Calculated properties

compound & system & method & shortest bond from adsorbate Cl to surface Ti [angstrom] \\
\hline
Cl$_2$ adsorbate on a clean TiN(100) substrate & coverage 0.86 per nm², reacted: split into 2 × Cl (on Ti), 1 Cl-Cl bond opened & RPBE & 2.35 \\